Calculated properties

| Formula | Symmetry | Functional | Result | observed |
|---|---|---|---|---|
| Co5PdPt2 | I4/mmm | r2SCAN+SOC | magnetocrystalline anisotropy constant 0.18 MJ/m³; magnetocrystalline anisotropy (MCA) 0.023 meV per magnetic atom | - |
| Co2PdGe2 | P4/mbm | r2SCAN+SOC | magnetocrystalline anisotropy constant 0.11 MJ/m³; magnetocrystalline anisotropy (MCA) 0.021 meV per magnetic atom | - |
| Ta3Mn4Al | P4/mmm | r2SCAN+SOC | magnetocrystalline anisotropy constant -4.70 MJ/m³; magnetocrystalline anisotropy (MCA) -1.7 meV per magnetic atom | - |
| Cs2LiMoF6 | Fm-3m | r2SCAN+SOC | magnetocrystalline anisotropy constant -0.0076 MJ/m³; magnetocrystalline anisotropy (MCA) -0.0077 meV per magnetic atom | - |
| 6H-perovskite Ba3BiRu2O9 | - | r2SCAN+SOC | magnetocrystalline anisotropy constant 0.0073 MJ/m³; magnetocrystalline anisotropy (MCA) 0.0052 meV per magnetic atom | - |
| VAu5 | Cmmm | r2SCAN+SOC | magnetocrystalline anisotropy constant 0.0027 MJ/m³; magnetocrystalline anisotropy (MCA) 0.0017 meV per magnetic atom | - |
| NiPt3Ag2 | P-3m1 | r2SCAN+SOC | magnetocrystalline anisotropy constant 1.50 MJ/m³; magnetocrystalline anisotropy (MCA) 0.86 meV per magnetic atom | - |
| Mg2Co5PtB2 | P4/mbm | r2SCAN+SOC | magnetocrystalline anisotropy constant 6.56 MJ/m³; magnetocrystalline anisotropy (MCA) 0.92 meV per magnetic atom; magnetic anisotropy field HK 37 T; magnetic hardness parameter 6.48; theoretical maximum energy product 39 kJ/m³ | - |
| MnFeSi | P-62m | r2SCAN+SOC | magnetocrystalline anisotropy constant 3.13 MJ/m³; magnetocrystalline anisotropy (MCA) 0.35 meV per magnetic atom; magnetic anisotropy field HK 4.9 T; magnetic hardness parameter 1.25; theoretical maximum energy product 502 kJ/m³ | - |
| Na2InVF8 | Cmmm | r2SCAN+SOC | magnetocrystalline anisotropy constant 0.053 MJ/m³; magnetocrystalline anisotropy (MCA) 0.054 meV per magnetic atom | - |
| Fe3Ni4Zn | Pmmm | r2SCAN+SOC | magnetocrystalline anisotropy constant 0.53 MJ/m³; magnetocrystalline anisotropy (MCA) 0.043 meV per magnetic atom | - |
| VCo3 | P63/mmc | r2SCAN+SOC | magnetocrystalline anisotropy constant -0.29 MJ/m³; magnetocrystalline anisotropy (MCA) -0.019 meV per magnetic atom | - |
| Ti2MnGe2 | P4/mbm | r2SCAN+SOC | magnetocrystalline anisotropy constant 0.30 MJ/m³; magnetocrystalline anisotropy (MCA) 0.15 meV per magnetic atom; magnetic anisotropy field HK 2.3 T; magnetic hardness parameter 1.90; theoretical maximum energy product 21 kJ/m³ | - |
| Cr3MnRh4 | I4/mmm | r2SCAN+SOC | magnetocrystalline anisotropy constant -1.83 MJ/m³; magnetocrystalline anisotropy (MCA) -0.31 meV per magnetic atom | - |
| CuMnIn2Se4 | I-42m | r2SCAN+SOC | magnetocrystalline anisotropy constant -0.0021 MJ/m³; magnetocrystalline anisotropy (MCA) -0.0027 meV per magnetic atom | - |
| trivanadium tetrasulfide (V3S4) | C2/m | r2SCAN+SOC | magnetocrystalline anisotropy constant 0.14 MJ/m³; magnetocrystalline anisotropy (MCA) 0.033 meV per magnetic atom | - |
| Co2ZnAl | Fm-3m | r2SCAN+SOC | magnetocrystalline anisotropy constant 0.043 MJ/m³; magnetocrystalline anisotropy (MCA) 0.0062 meV per magnetic atom | - |
| CrFeCo2 | P4/mmm | r2SCAN+SOC | magnetocrystalline anisotropy constant 0.16 MJ/m³; magnetocrystalline anisotropy (MCA) 0.012 meV per magnetic atom; magnetic anisotropy field HK 0.86 T; magnetic hardness parameter 0.95; theoretical maximum energy product 45 kJ/m³ | - |
| TiCoIrAl | F-43m | r2SCAN+SOC | magnetocrystalline anisotropy constant 1.06 MJ/m³; magnetocrystalline anisotropy (MCA) 0.36 meV per magnetic atom | - |
| Fe3Rh5 | Cmmm | r2SCAN+SOC | magnetocrystalline anisotropy constant 0.18 MJ/m³; magnetocrystalline anisotropy (MCA) 0.041 meV per magnetic atom; magnetic anisotropy field HK 0.32 T; magnetic hardness parameter 0.34; theoretical maximum energy product 285 kJ/m³ | - |
| ZrCrB | P4/nmm | r2SCAN+SOC | magnetocrystalline anisotropy constant 0.032 MJ/m³; magnetocrystalline anisotropy (MCA) 0.0078 meV per magnetic atom | - |
| VMoS4 | P-6m2 | r2SCAN+SOC | magnetocrystalline anisotropy constant -0.20 MJ/m³ | - |
| Co3Rh | P63/mmc | r2SCAN+SOC | magnetocrystalline anisotropy constant 0.24 MJ/m³; magnetocrystalline anisotropy (MCA) 0.023 meV per magnetic atom; magnetic anisotropy field HK 0.37 T; magnetic hardness parameter 0.34; theoretical maximum energy product 369 kJ/m³ | - |
| NbVCo2 | P4/mmm | r2SCAN+SOC | magnetocrystalline anisotropy constant -0.051 MJ/m³; magnetocrystalline anisotropy (MCA) -0.0056 meV per magnetic atom | - |
| ScCoIn2 | Cmcm | r2SCAN+SOC | magnetocrystalline anisotropy constant 0.099 MJ/m³; magnetocrystalline anisotropy (MCA) 0.047 meV per magnetic atom | - |
| D019 TiCo3 | - | r2SCAN+SOC | magnetocrystalline anisotropy constant -5.12 MJ/m³; magnetocrystalline anisotropy (MCA) -0.50 meV per magnetic atom | - |
| Ti2CoPt | P4/mmm | r2SCAN+SOC | magnetocrystalline anisotropy constant -0.51 MJ/m³; magnetocrystalline anisotropy (MCA) -0.18 meV per magnetic atom | - |
| Ta2MnPt9 | P4/mmm | r2SCAN+SOC | magnetocrystalline anisotropy constant 0.0015 MJ/m³; magnetocrystalline anisotropy (MCA) 0.0018 meV per magnetic atom | - |
| FeCo | Amm2 | r2SCAN+SOC | magnetocrystalline anisotropy constant 0.069 MJ/m³; magnetocrystalline anisotropy (MCA) 0.0049 meV per magnetic atom; magnetic anisotropy field HK 0.072 T; theoretical maximum energy product 134 kJ/m³ | Fe0.5Co0.5 (alloy): magnetic anisotropy constant = -0.0068 MJ/m³ (293 K, K1) |
| HfFe6P4 | P-6m2 | r2SCAN+SOC | magnetocrystalline anisotropy constant 0.084 MJ/m³; magnetocrystalline anisotropy (MCA) 0.011 meV per magnetic atom | - |
| Cu2FeAl | P4/mmm | r2SCAN+SOC | magnetocrystalline anisotropy constant 0.39 MJ/m³; magnetocrystalline anisotropy (MCA) 0.12 meV per magnetic atom | - |
| iron monosilicide (FeSi) | C2/m | r2SCAN+SOC | magnetocrystalline anisotropy constant 0.61 MJ/m³; magnetocrystalline anisotropy (MCA) 0.085 meV per magnetic atom | - |